a single Nb adatom on monolayer MoS2 was studied in r2SCAN+rVV10, where its d_TS(ad–S), shortest, lowest-barrier hop equals 2.39 angstrom, its vertical distance above the clean surface's outermost atom at the saddle of the minimum-barrier hop equals 1.73 angstrom, its Bader charge at the transition state of the lowest-barrier hop equals 0.84 e and its Hirshfeld spin moment (absolute value) of the diffusing adatom at the top of the lowest hopping barrier equals 3.34 μB.